Computed values

- Ni₃RhB₂ in No. 12: r²SCAN plasma frequency 4.04 eV, rms Fermi velocity 4.13 ×10⁵ m/s, resistivity times mean free path 13.4 ×10⁻¹⁶ Ω m², lowest plasma frequency 3.62 eV, highest plasma frequency 4.36 eV, resistivity times mean free path along best axis 12.4 ×10⁻¹⁶ Ω m²
- TiPtIn in No. 189: r²SCAN plasma frequency 2.51 eV, rms Fermi velocity 4.64 ×10⁵ m/s, resistivity times mean free path 38.2 ×10⁻¹⁶ Ω m², lowest plasma frequency 0.35 eV, highest plasma frequency 4.33 eV, resistivity times mean free path along best axis 13.0 ×10⁻¹⁶ Ω m²
- FeAs₂O₇ in No. 5: r2SCAN+U plasma frequency 1.71 eV, rms Fermi velocity 2.80 ×10⁵ m/s, resistivity times mean free path 49.1 ×10⁻¹⁶ Ω m², lowest plasma frequency 1.17 eV, highest plasma frequency 2.21 eV, resistivity times mean free path along best axis 31.0 ×10⁻¹⁶ Ω m²
- La₈Co₄Au in No. 12: r²SCAN plasma frequency 2.14 eV, rms Fermi velocity 2.63 ×10⁵ m/s, resistivity times mean free path 30.0 ×10⁻¹⁶ Ω m², lowest plasma frequency 1.85 eV, highest plasma frequency 2.61 eV, resistivity times mean free path along best axis 20.6 ×10⁻¹⁶ Ω m²
- HfTi2Ga4 in I4/mmm: r²SCAN plasma frequency 3.96 eV, rms Fermi velocity 4.03 ×10⁵ m/s, resistivity times mean free path 13.5 ×10⁻¹⁶ Ω m², lowest plasma frequency 3.33 eV, highest plasma frequency 5.00 eV, resistivity times mean free path along best axis 9.01 ×10⁻¹⁶ Ω m²
- Mg2AgAl2 in C2/m: r²SCAN plasma frequency 6.84 eV, rms Fermi velocity 10.2 ×10⁵ m/s, resistivity times mean free path 11.6 ×10⁻¹⁶ Ω m², lowest plasma frequency 4.99 eV, highest plasma frequency 7.77 eV, resistivity times mean free path along best axis 9.43 ×10⁻¹⁶ Ω m²
- Sc₄Ru₃Si in No. 123: r²SCAN plasma frequency 5.45 eV, rms Fermi velocity 6.12 ×10⁵ m/s, resistivity times mean free path 10.7 ×10⁻¹⁶ Ω m², lowest plasma frequency 3.46 eV, highest plasma frequency 6.22 eV, resistivity times mean free path along best axis 8.35 ×10⁻¹⁶ Ω m²
- La₂MgAl₂ in No. 127: r²SCAN plasma frequency 2.64 eV, rms Fermi velocity 2.80 ×10⁵ m/s, resistivity times mean free path 21.6 ×10⁻¹⁶ Ω m², lowest plasma frequency 2.15 eV, highest plasma frequency 2.85 eV, resistivity times mean free path along best axis 18.5 ×10⁻¹⁶ Ω m²
- Mo4InAlC2 in P-6m2: r²SCAN plasma frequency 4.66 eV, rms Fermi velocity 4.64 ×10⁵ m/s, resistivity times mean free path 11.3 ×10⁻¹⁶ Ω m², lowest plasma frequency 1.59 eV, highest plasma frequency 5.60 eV, resistivity times mean free path along best axis 7.92 ×10⁻¹⁶ Ω m²
- TiW in No. 11: r²SCAN plasma frequency 4.11 eV, rms Fermi velocity 2.81 ×10⁵ m/s, resistivity times mean free path 9.15 ×10⁻¹⁶ Ω m², lowest plasma frequency 3.58 eV, highest plasma frequency 4.76 eV, resistivity times mean free path along best axis 6.90 ×10⁻¹⁶ Ω m²
- Sc₄ZrIn in No. 47: r²SCAN plasma frequency 2.69 eV, rms Fermi velocity 2.56 ×10⁵ m/s, resistivity times mean free path 19.9 ×10⁻¹⁶ Ω m², lowest plasma frequency 2.00 eV, highest plasma frequency 3.66 eV, resistivity times mean free path along best axis 12.2 ×10⁻¹⁶ Ω m²
- Ca₂PdSi₃ in No. 69: r²SCAN plasma frequency 3.21 eV, rms Fermi velocity 4.95 ×10⁵ m/s, resistivity times mean free path 24.8 ×10⁻¹⁶ Ω m², lowest plasma frequency 2.17 eV, highest plasma frequency 3.81 eV, resistivity times mean free path along best axis 18.0 ×10⁻¹⁶ Ω m²
- Ba₂SrIn₂ in No. 12: r²SCAN plasma frequency 2.01 eV, rms Fermi velocity 3.18 ×10⁵ m/s, resistivity times mean free path 41.2 ×10⁻¹⁶ Ω m², lowest plasma frequency 1.68 eV, highest plasma frequency 2.50 eV, resistivity times mean free path along best axis 27.3 ×10⁻¹⁶ Ω m²
- Li₂CaIn in No. 225: r²SCAN plasma frequency 4.22 eV, rms Fermi velocity 4.70 ×10⁵ m/s, resistivity times mean free path 14.7 ×10⁻¹⁶ Ω m²
- SrZnGa₂Sn in No. 44: r²SCAN plasma frequency 3.94 eV, rms Fermi velocity 8.37 ×10⁵ m/s, resistivity times mean free path 28.6 ×10⁻¹⁶ Ω m², lowest plasma frequency 2.39 eV, highest plasma frequency 4.85 eV, resistivity times mean free path along best axis 20.0 ×10⁻¹⁶ Ω m²
- YPt₄Al in No. 65: r²SCAN plasma frequency 4.66 eV, rms Fermi velocity 6.92 ×10⁵ m/s, resistivity times mean free path 16.7 ×10⁻¹⁶ Ω m², lowest plasma frequency 3.96 eV, highest plasma frequency 5.35 eV, resistivity times mean free path along best axis 13.3 ×10⁻¹⁶ Ω m²
- Pd2Au8Zn in C2/m: r²SCAN plasma frequency 6.87 eV, rms Fermi velocity 9.77 ×10⁵ m/s, resistivity times mean free path 10.5 ×10⁻¹⁶ Ω m², lowest plasma frequency 6.64 eV, highest plasma frequency 7.05 eV, resistivity times mean free path along best axis 10.0 ×10⁻¹⁶ Ω m²
- Zr6AlO in R-3: r²SCAN plasma frequency 2.47 eV, rms Fermi velocity 2.26 ×10⁵ m/s, resistivity times mean free path 19.2 ×10⁻¹⁶ Ω m², lowest plasma frequency 2.22 eV, highest plasma frequency 2.91 eV, resistivity times mean free path along best axis 13.9 ×10⁻¹⁶ Ω m²
- SrCaPd4Sn2 in P-6m2: r²SCAN plasma frequency 5.62 eV, rms Fermi velocity 7.42 ×10⁵ m/s, resistivity times mean free path 12.2 ×10⁻¹⁶ Ω m², lowest plasma frequency 3.78 eV, highest plasma frequency 6.35 eV, resistivity times mean free path along best axis 9.98 ×10⁻¹⁶ Ω m²
- Sr in No. 194: r²SCAN plasma frequency 2.03 eV, rms Fermi velocity 2.63 ×10⁵ m/s, resistivity times mean free path 41.4 ×10⁻¹⁶ Ω m², lowest plasma frequency 1.86 eV, highest plasma frequency 2.34 eV, resistivity times mean free path along best axis 37.0 ×10⁻¹⁶ Ω m²
- Sr₂Pd₃PtSn₄ in No. 115: r²SCAN plasma frequency 4.92 eV, rms Fermi velocity 7.02 ×10⁵ m/s, resistivity times mean free path 14.5 ×10⁻¹⁶ Ω m², lowest plasma frequency 3.10 eV, highest plasma frequency 5.62 eV, resistivity times mean free path along best axis 11.0 ×10⁻¹⁶ Ω m²
- Ba₂CoNi₄Ge₄ in No. 12: r²SCAN plasma frequency 1.97 eV, rms Fermi velocity 2.25 ×10⁵ m/s, resistivity times mean free path 31.4 ×10⁻¹⁶ Ω m², lowest plasma frequency 1.52 eV, highest plasma frequency 2.20 eV, resistivity times mean free path along best axis 26.7 ×10⁻¹⁶ Ω m²
- Mg3ZrIr4 in Im-3m: r²SCAN plasma frequency 5.96 eV, rms Fermi velocity 8.69 ×10⁵ m/s, resistivity times mean free path 12.4 ×10⁻¹⁶ Ω m²
- AgMn₂GeTe₄ in No. 121: r2SCAN+rVV10 plasma frequency 0.44 eV, rms Fermi velocity 2.42 ×10⁵ m/s, resistivity times mean free path 731 ×10⁻¹⁶ Ω m², lowest plasma frequency 0.42 eV, highest plasma frequency 0.46 eV, resistivity times mean free path along best axis 597 ×10⁻¹⁶ Ω m²